{"compound": "hexagonal Cu5Au", "space_group": "#189", "method": "DFT-r2SCAN", "average volume per atom [Å^3/atom]": 12.6}
{"compound": "trigonal RaSr2Sb2", "space_group": "#164", "method": "r2SCAN+rVV10", "average volume per atom [Å^3/atom]": 43.8}